Calculated properties

When a single Ir adatom on Mg(0001) is calculated with transition-state theory on r2SCAN+rVV10 (remark: this method missed its lab check on barriers; the adatom is metastable, as it's lower once it enters or rearranges the surface; the prefactor is assumed, and may be tenfold off), the exchange frequency per pathway with a surface atom at 25 °C is 1.4e+11 s⁻¹ and the exchange frequency per pathway with a surface atom at 100 °C is 3.8e+11 s⁻¹.
When the reaction TaF5* → TaF4* + F* on Si-terminated TaSi2(10-12) precovered with 17.7 Ta per nm² (1.53 nm² cell) is calculated with r2SCAN+rVV10//rev-vdW-DF2 (remark: the same calculation in rev-vdW-DF2 missed its lab check on clean surfaces' barriers; an adsorbed state may be short-lived; the layer has a lower arrangement that the search missed; the surface itself rearranges; a lower path, on which other bonds change too, may exist), the activation barrier relative to the adsorbed reactant is 0.48 eV.
When oxygen interstitial defect in a-In-Ga-O, In/Ga = 1/5 (site hosting a peroxo group at defect charge 0, one O having Ga neighbors at 2.00 and 2.02 Å, its partner Ga at 1.86 Å and In at 2.52 Å) is calculated with hybrid DFT (HSE06) (remark: a learned potential made the glass; not checked against measurements, and a related check on crystals missed; a single hole may be bound too weakly; one site in one model; includes a lasting rearrangement of the glass), the (-/2-) thermodynamic transition level above the valence band edge is 1.35 eV.
When the cleavage of the Si-N bond in Si(NH2)3-NH2 (a Si3N4 model cluster) by aqueous F⁻ (with 2 extra explicit water molecules and 1 M etchant, via an associative route) is calculated with LC-ωPBE-D3(BJ)/SMD//B3LYP-D4 (remark: this method missed its lab check; the change with temperature is unreliable; ωB97M-V's Si-N barriers are far below those from measured etch rates), the per-bond log10 TST rate (rate in s⁻¹) for 1 M etchant at T = 80 °C is 0.4.
When a cluster of 6 Co atoms on the bare IrO2(110) surface (lowest-energy isomer identified, without surface reaction) is calculated with RPBE (remark: the same calculation in r2SCAN+rVV10 missed its lab check; may include a change of the surface itself; rests on an intact structure that is metastable against reacting with the surface; the thin slab distorts), the reaction energy for dissociation into adsorbed fragments of 3 and 3 atoms is 0.28 eV.
When a Ga atom (bonded to 5 O at 1.90 to 2.04 Å) in indium gallium oxide (amorphous, 1 In per 1 Ga) (defect-free quenched configuration #5) is calculated with DFT (r2SCAN) (remark: such values missed their lab check; a learned potential made the glass), the nuclear quadrupole coupling constant C_Q of ⁷¹Ga is 14.3 MHz and the electric field gradient asymmetry parameter is 0.18.
When WBr5 + PH3 → W(PH2)Br4 + HBr (gas-phase protonolysis) is calculated with CCSD(T)//ωB97X-D3(BJ) (remark: the same calculation in ωB97M-V missed its lab check on transition metals' reaction enthalpies; strong spin-orbit coupling is left out), the ΔH_r(T = 298 K) is 26.6 kJ/mol.
We ran DFT (PBEsol) on the band of the symmetric C-H stretch of CH3 bonded to Si (the higher in wavenumber of 2 such; one mode per cell) at the reacting site after the step SiMe2(NMe2)2 → SiMe2(NMe2)* + NMe2* on bare monoclinic HfO2(-111) (1.3 nm² cell) (remark: such values missed their lab check in r2SCAN+rVV10; the product may have lower forms) and found that its band position (harmonic approximation) is 2954 1/cm.
We ran LAK on r2SCAN geometries on an O atom (neighbours Zn at 1.84 Å (which has 4 O), Zn at 1.86 Å (4 O), In at 2.05 Å (5 O); 3.91 Å from the defect) at interstitial H (charge -1; as H on metal; nearest metals Zn at 1.6 Å, In at 2.0 Å, Zn at 2.4 Å, Zn at 2.7 Å and Zn at 3.1 Å) in indium zinc oxide (amorphous, 1 In per 1 Zn) (remark: such values missed their lab check; a learned potential made the glass; usually not the lowest form at this charge; includes a lasting rearrangement of the glass) and found that its ¹⁷O quadrupole coupling C_Q (eQV_zz/h) is 4.15 MHz and its electric field gradient asymmetry parameter is 0.56.
When a C atom (in a molecule with no bond to the surface; bonded to 2 N) of intact adsorbed 1,3-dimethylimidazol-2-ylidene on (2×1)-reconstructed Si(100) surface with one Si–OH and one Si–H per dimer, all Si–OH on the same side of the row (adsorbate coverage of 0.85 per nm²) is calculated with HSE06 ΔSCF on r2SCAN+rVV10 geometries (remark: the surface is metastable, as it has a lower form; at best metastable, as a reacted form is lower; less sure, as electrons probably drifted into a level that the hole pulls down), the C 1s core ionization energy (relative to the vacuum level of the surface with no adsorbate, calibrated using one experimental peak) is 290.59 eV.
We ran r2SCAN+rVV10 on an N atom (in C4H10NSi; bonded to 2 C and Si) of reacted SiH3(NEt2) (split into C4H10NSi (on Rh) and 3 × H (on Rh)) on pristine Rh(111) (adsorbate coverage of 1.01 per nm²) (remark: other products may be lower) and found that its minimum bond distance r_min(N–C) is 1.46 Å, its longest N–C bond is 1.47 Å, its N–Si bond length is 1.69 Å and its Δz above the uppermost heavy atom of the adsorbate-free surface is 3.4 Å.
We ran r2SCAN+rVV10 on the etch step (*N)SiF3 + CHF3(g) → *N(CHF2) + SiF4(g) (CHF3 breaking the last Si-N back bond; once the site has reacted with 2 HF) on non-crystalline Si3N4 with areal densities of 4.3 fluorine atoms/nm² and 4.3 NH groups/nm² (Si site with initial Si-F bond lengths of 1.57, 1.58 and 1.58 Å and Si-N of 1.67 Å, cleavage of the 1.67 Å bond, 1.16 nm² surface cell) (remark: one patch of a glass that a learned potential made; one site of one small amorphous model; the surface is metastable, as it has a lower form) and found that its charge q on the reacting Si at the TS geometry by Hirshfeld partitioning is 0.50 e, its charge q on the reacting C at the TS geometry by Hirshfeld partitioning is 0.33 e and its charge q on the reacting F at the TS geometry by Hirshfeld partitioning is -0.26 e.
We ran rev-vdW-DF2 on adsorbed Al(CH3)Cl2 on the Al/Cu-terminated (001) facet of the η2 phase of CuAl (lattice parameters a > c > b) and found that its adsorption-induced change in zero-point energy is 0.01 eV, its q_ads (Bader) is -0.40 e, its Δφ on adsorption at 1.23 nm² per adsorbate is 0.18 eV and its highest harmonic vibrational frequency of the adsorbate is 3012 1/cm.
When a C atom (in CH5GaN; bonded to 3 H and Ga) of the adsorbed product of the step O-GaMe2* + NH3 → O-GaMe(NH2)* + CH4 (earlier: GaMe3 binds at O-H and loses Me as CH4) on silanol-terminated SiO2 (α-cristobalite, (101) face) with 4.9 single ≡Si–OH sites per nm² (adsorbate coverage of 0.61 per nm²) is calculated with PBEsol ΔSCF on r2SCAN+rVV10 geometries (remark: its lab check passed, but had no case like this; the product may have lower forms), the C 1s core ionization energy (relative to the vacuum level of the surface with no adsorbate, calibrated using one experimental peak) is 290.06 eV.
When a struck W lattice atom in WS2 (2H stacking, CN = 6 (S), 150-atom cell, 0 K, cell parameters from r2SCAN+rVV10, launched in the [-0.32 1 -0.68 -0.47] direction, 16° off the nearest bond, miss distance 0.7 Å from the S atom 2.3 Å in front, one MD trajectory, 18.8 eV PKA) is calculated with RPBE on r2SCAN geometries (remark: not checked against measurements), the trajectory maximum of E_pot − E_pot(perfect crystal) is 14.90 eV.
We ran hybrid DFT (HSE06) on C on B's site next to a vacancy of B in BN (F-43m) (charge 0, spin 1, about Cs symmetry, nucleus: B with 4 N at 1.51 to 1.58 Å, 3.04 Å from the atom with the most spin, mean of 2 alike) (remark: in a test radical the isotropic part was over 25% off the all-electron value) and found that its ¹¹B Fermi contact term A_iso is -8.41 MHz and its ¹¹B anisotropic hyperfine constant b (A∥ = a + 2b) is 1.14 MHz.
When Ru(hfac)2(CO)2 adsorbed on Ru(0001) precovered with 15.7 Zn per nm² (1.59 nm² cell, hfac: hexafluoroacetylacetonate) is calculated with rev-vdW-DF2 (remark: this method missed its lab check on clean surfaces; the clean surface was searched harder than the layer; it binds differently on the clean surface), the E_ads − E_ads(clean surface), positive if weaker is 2.90 eV.
We ran rev-vdW-DF2 on solid Re(C12H21N2)O3 (C12H21N2 has SMILES Cc1c(C(C)(C)C)n[n-]c1C(C)(C)C) (molecular solid, space group: P21/c, formula units per primitive cell: 4) (remark: this method missed its lab check on differences between like compounds; this functional's sublimation energies depend on the pseudopotentials) and found that its energy of sublimation in the static-lattice approximation is 126.8 kJ/mol, its ΔH_sub(298 K) estimated as ΔE_static − 2RT is 121.8 kJ/mol, its ΔE (crystal → unrelaxed gas-phase molecules) is 134.0 kJ/mol and its energy of the gas-phase optimised molecule relative to the isolated molecule in its crystal conformation is -7.2 kJ/mol.
We ran hybrid DFT (HSE06) on a regular near-interface C-C bond in SiO2/polar-face 4H-SiC (model 4) (1.1 Å into the 4H-SiC from interface 1, the Si face, (0001), of 4H-SiC against SiO2, total charge 0, reaction: C-C + HCl → C-Cl + H-C) (remark: one path at one site in one model; the climb out of an intermediate well exceeds this barrier; more than one step, with one saddle converged; not checked against measurements) and found that its barrier height for the reverse reaction is 0.14 eV.
When NaCl-type CaO with 8 Be substituted for Ca per 16 formula units (single quasirandom supercell, lattice fixed at its zero-stress parameters, P1 symmetry, a ≤ b ≤ c in pseudocubic notation, single-domain state at 0 K) is calculated with DFT-LDA (remark: not checked against measurements; the rock-salt cell is probably only metastable; the rock-salt cell is partly reconstructed), the dielectric constant along c between fields of ±1 MV/cm is 11.7, the c-axis induced polarization at E = 1 MV/cm is 0.95 μC/cm2 and the charged energy density for a c-axis field of 1 MV/cm is 0.47 J/cm³.
We ran LC-ωPBE-D3(BJ)/SMD//B3LYP-D4 with no outer waters on the aqueous conversion of [WF3(OH)(H2O)2] (octahedral, triplet) to [WF3(OH)(H2O)2] (octahedral, singlet) (remark: not checked against measurements) and found that its standard Gibbs energy change at 25 °C is 72.2 kJ/mol.
We ran DFT (r2SCAN) on an O atom (bonded to 1 In and 3 Zn; 3.35 Å from the defect) at interstitial H (charge +1; as a hydroxyl; nearest metals Zn at 2.5 Å, In at 2.6 Å, In at 2.7 Å, Zn at 2.9 Å and In at 3.1 Å) in amorphous multicomponent oxide with In, Ga and Zn cations in a mole ratio of 2:1:2 (remark: not checked against measurements; a learned potential made the glass; without the cell's charged background, about 0.2 eV higher per unit of positive charge; with the core hole its sign may differ) and found that its initial-state contribution to the O 1s binding energy shift from the average over O atoms in the defect-free film is -0.19 eV and its O 1s binding energy shift without final-state effects, relative to the same atom in the absence of the defect is 0.08 eV.
When an extra Rh atom in amorphous MgAl2O4 (charge +2, Fermi level at mid-gap, mean over cells' lowest sites) is calculated with HSE06 on r2SCAN geometries (remark: not checked against measurements; a learned potential made the glass), the solution energy (atomic Rh reference) is -1.73 eV.
We ran DFT-LDA on rs-ZnO with 8.33 cation% Na and 8.33 cation% Al (relaxed lattice parameters and positions (zero stress), one Zn40Na4Al4O48 SQS, no configurational averaging) (remark: the same calculation in r2SCAN+rVV10 missed its lab check) and found that its relative energy with respect to the wurtzite phase is 100.9 meV per formula unit.